crystal; system; functional; remark; result
OH-terminated amorphous Al2O3 (7.2 OH nm⁻²); "reaction [C6H6N]* + MoOF4 → F* + [C6H6N]MoOF3 at a full inhibitor layer of aniline (bound by aniline + OH* → C6H6N* + H2O; 4.5 per nm²), less one molecule per cell,, at a gas pressure of 10 Pa, in a 1.11 nm² simulation cell"; transition-state theory on optB88-vdW//r2SCAN+rVV10; "not checked against measurements; from a constrained structure, not a true saddle; in the adsorbed product the ligand only bridges to the surface; its electronic state is in doubt; one patch of a glass that a learned potential made; the slab has a lower form; with estimated vibrations"; "common logarithm of the net per-site reaction rate in s⁻¹ at 250 °C, competition from other reactions ignored 1.5; common logarithm of the net per-site reaction rate in s⁻¹ at 400 °C, competition from other reactions ignored 1.0; common logarithm of the net per-site reaction rate in s⁻¹ at 550 °C, competition from other reactions ignored 0.7"
amorphous HfO2 with 6.7 OH per nm²; "reaction Hf(NMe2)4 → HfC8H24N4(H)* (in which the surface's O-H bond parts, with what it took from the surface in brackets; Hf(NMe2)4 = tetrakis(dimethylamido)hafnium) at a full inhibitor layer of 1,2,4-triazole (bound by triazole + OH* → C2H2N3* + H2O; 4.2 per nm²), less one molecule per cell,, 1.19 nm² cell, gas at 10 Pa"; transition-state theory on rev-vdW-DF2//r2SCAN+rVV10; "not checked against measurements; one patch of a glass that a learned potential made; other bonds change too; the product can fall back, so it assumes a further step that takes 1 s; with estimated vibrations"; "common logarithm of the net per-site reaction rate in s⁻¹ at 150 °C, competition from other reactions ignored -0.8; common logarithm of the net per-site reaction rate in s⁻¹ at 250 °C, competition from other reactions ignored -4.6; common logarithm of the net per-site reaction rate in s⁻¹ at 350 °C, competition from other reactions ignored -7.2"
methylated a-SiO2 (SiOCH model) with 2.8 Si-CH3 and 1.4 OH per nm²; "reaction O-[C3H9Si]* + Ta(NMe2)5 → O-Ta(NMe2)4* + [C3H9Si]NMe2 (Ta(NMe2)5 = pentakis(dimethylamido)tantalum) at a full inhibitor layer of (dimethylamino)trimethylsilane (bound by SiMe3(NMe2) + H* → SiC3H9* + C2H7N; 0.7 per nm²), at a gas pressure of 10 Pa, in a 1.45 nm² simulation cell"; transition-state theory on HSE06-D3(BJ)//r2SCAN+rVV10; "not checked against measurements; a higher saddle may lie on the way; from a constrained structure, not a true saddle; one patch of a glass that a learned potential made; the separated products may be too high; the slab may have a lower form; with estimated vibrations"; "common logarithm of the net per-site reaction rate in s⁻¹ at 150 °C, competition from other reactions ignored -25.9; common logarithm of the net per-site reaction rate in s⁻¹ at 250 °C, competition from other reactions ignored -21.4; common logarithm of the net per-site reaction rate in s⁻¹ at 350 °C, competition from other reactions ignored -18.3"
model native oxide of W: a-WO3, 4.1 OH nm⁻²; reaction Ru(acac)2(CO)2 → Ru(acac)(CO)2* + acac* (Ru(acac)2(CO)2 = bis(acetylacetonato)dicarbonylruthenium), at a gas pressure of 10 Pa, in a 1.46 nm² simulation cell; transition-state theory on rev-vdW-DF2//r2SCAN+rVV10; "this method missed its lab check on sticking probabilities; one patch of a glass that a learned potential made; the product can fall back, so it assumes a further step that takes 1 s; with estimated vibrations"; "common logarithm of the net per-site reaction rate in s⁻¹ at 150 °C, competition from other reactions ignored -19.6; common logarithm of the net per-site reaction rate in s⁻¹ at 250 °C, competition from other reactions ignored -17.9; common logarithm of the net per-site reaction rate in s⁻¹ at 350 °C, competition from other reactions ignored -17.6; common logarithm of the net per-site reaction rate in s⁻¹ at 450 °C, competition from other reactions ignored -17.4"
clean (0001) facet of Co; "reaction MoO2Cl2 → MoO2Cl* + Cl* at a full inhibitor layer of acetic acid (bound by AcOH → C2H3O2* + ½ H2; 6.8 per nm²), less one molecule per cell,, at a gas pressure of 10 Pa, in a 1.47 nm² simulation cell"; transition-state theory on rev-vdW-DF2//r2SCAN+rVV10; "not checked against measurements; the inhibitors move aside, over an unknown barrier; the product can fall back, so it assumes a further step that takes 1 s; with estimated vibrations"; "common logarithm of the net per-site reaction rate in s⁻¹ at 250 °C, competition from other reactions ignored -1.4; common logarithm of the net per-site reaction rate in s⁻¹ at 400 °C, competition from other reactions ignored -4.1; common logarithm of the net per-site reaction rate in s⁻¹ at 550 °C, competition from other reactions ignored -5.8"
clean (0001) facet of Ru; "reaction Ru(PhEt)(Et-chd) → Ru(PhEt)* + Et-chd* (Ru(PhEt)(Et-chd) = (1-ethyl-1,4-cyclohexadiene)(ethylbenzene)ruthenium) at a full inhibitor layer of aniline (bound by aniline → C6H6N* + ½ H2; 1.9 per nm²), at a gas pressure of 10 Pa, in a 1.57 nm² simulation cell"; transition-state theory on rev-vdW-DF2//r2SCAN+rVV10; "not checked against measurements; a spectator ligand has slipped on or left its metal; an unconfirmed saddle; its electronic state is in doubt; the inhibitors move aside, over an unknown barrier; the product can fall back, so it assumes a further step that takes 1 s; with estimated vibrations"; "common logarithm of the net per-site reaction rate in s⁻¹ at 150 °C, competition from other reactions ignored -16.6; common logarithm of the net per-site reaction rate in s⁻¹ at 250 °C, competition from other reactions ignored -14.6; common logarithm of the net per-site reaction rate in s⁻¹ at 350 °C, competition from other reactions ignored -14.6"
clean (110) facet of W; "reaction MoO2Cl2 → MoOCl2* + O* at a full inhibitor layer of butanal (bound by butanal → C4H7O* + ½ H2; 4.0 per nm²), at a gas pressure of 10 Pa, in a 1.48 nm² simulation cell"; transition-state theory on rev-vdW-DF2//r2SCAN+rVV10; "not checked against measurements; the inhibitors move aside, over an unknown barrier; the product can fall back, so it assumes a further step that takes 1 s; with estimated vibrations"; "common logarithm of the net per-site reaction rate in s⁻¹ at 250 °C, competition from other reactions ignored 1.8; common logarithm of the net per-site reaction rate in s⁻¹ at 400 °C, competition from other reactions ignored -1.7; common logarithm of the net per-site reaction rate in s⁻¹ at 550 °C, competition from other reactions ignored -4.0"
amorphous Si3N4 with 4.3 NH2 and 4.3 NH per nm²; "reaction Mo(CO)6 → MoC6O6(NH2)* (in which the surface's Si-N bond parts, with what it took from the surface in brackets) at a full inhibitor layer of pivalic acid (bound by tBuCOOH + NH2* → C5H9O2* + NH3; 3.4 per nm²), 1.16 nm² cell, gas at 10 Pa"; transition-state theory on optB88-vdW//r2SCAN+rVV10; "not checked against measurements; from a constrained structure, not a true saddle; its edge-sharing tetrahedra may be unusually reactive; one patch of a glass that a learned potential made; the final products' energy is unknown; the slab has a lower form; with estimated vibrations"; "common logarithm of the net per-site reaction rate in s⁻¹ at 150 °C, competition from other reactions ignored -58.0; common logarithm of the net per-site reaction rate in s⁻¹ at 250 °C, competition from other reactions ignored -47.0; common logarithm of the net per-site reaction rate in s⁻¹ at 350 °C, competition from other reactions ignored -39.5"
Si(100)-(2×1), with one H on each dimer atom; reaction PCl3 → PCl2* + Cl* (opening one of the surface's Si-Si bonds), 1.18 nm² cell, gas at 10 Pa; transition-state theory on ωB97M-V//r2SCAN+rVV10; "r2SCAN+rVV10 missed its lab check on sticking probabilities; with estimated vibrations"; "common logarithm of the net per-site reaction rate in s⁻¹ at 150 °C, competition from other reactions ignored -17.3; common logarithm of the net per-site reaction rate in s⁻¹ at 250 °C, competition from other reactions ignored -14.1; common logarithm of the net per-site reaction rate in s⁻¹ at 350 °C, competition from other reactions ignored -11.8; common logarithm of the net per-site reaction rate in s⁻¹ at 450 °C, competition from other reactions ignored -10.2"
clean TiN(100); "reaction Ru(EtCp)(dmpd) → Ru(dmpd)* + EtCp* (Ru(EtCp)(dmpd) = (2,4-dimethylpentadienyl)(ethylcyclopentadienyl)ruthenium) at a full inhibitor layer of butanethiol (bound by BuSH → C4H9S* + ½ H2; 5.6 per nm²), less one molecule per cell,, at a gas pressure of 10 Pa, in a 1.78 nm² simulation cell"; transition-state theory on r2SCAN+rVV10; "not checked against measurements; from a constrained structure, not a true saddle; its electronic state is in doubt; the final products' energy is unknown; the reference layer relaxed to a lower form; with estimated vibrations"; "common logarithm of the net per-site reaction rate in s⁻¹ at 150 °C, competition from other reactions ignored -72.2; common logarithm of the net per-site reaction rate in s⁻¹ at 250 °C, competition from other reactions ignored -58.6; common logarithm of the net per-site reaction rate in s⁻¹ at 350 °C, competition from other reactions ignored -49.4"
clean (111) facet of Cu; "reaction HfCl4 → HfCl3* + Cl* at a full inhibitor layer of ethanol (bound by EtOH → C2H5O* + ½ H2; 4.7 per nm²), at a gas pressure of 10 Pa, in a 1.48 nm² simulation cell"; transition-state theory on optB88-vdW//r2SCAN+rVV10; "not checked against measurements; from a constrained structure, not a true saddle; includes a rearrangement of the surface; the inhibitors move aside, over an unknown barrier; the top may be a constrained point on the way into the layer; with estimated vibrations"; "common logarithm of the net per-site reaction rate in s⁻¹ at 150 °C, competition from other reactions ignored 0.0; common logarithm of the net per-site reaction rate in s⁻¹ at 250 °C, competition from other reactions ignored 0.2; common logarithm of the net per-site reaction rate in s⁻¹ at 350 °C, competition from other reactions ignored 0.5"
hydroxylated m-ZrO2(-111) surface (4.5 bridging OH/nm²); reaction O-H* + HfCp(OMe)3 → O-Hf(OMe)3* + CpH (HfCp(OMe)3 = (cyclopentadienyl)trimethoxohafnium), at a gas pressure of 10 Pa, in a 1.33 nm² simulation cell; transition-state theory on optB88-vdW//r2SCAN+rVV10; "r2SCAN+rVV10 missed its lab check on sticking probabilities; includes a rearrangement of the surface"; "common logarithm of the net per-site reaction rate in s⁻¹ at 150 °C, competition from other reactions ignored 4.1; common logarithm of the net per-site reaction rate in s⁻¹ at 250 °C, competition from other reactions ignored 4.1; common logarithm of the net per-site reaction rate in s⁻¹ at 350 °C, competition from other reactions ignored 4.1; common logarithm of the net per-site reaction rate in s⁻¹ at 450 °C, competition from other reactions ignored 4.0"